Calculated properties

Al4As3N (space group #221); vdW-DF-cx (remark: doubtful: it includes the strain energy of another functional's geometry); mixing enthalpy with respect to Fm-3m AlN and Fm-3m AlAs 503.1 meV/atom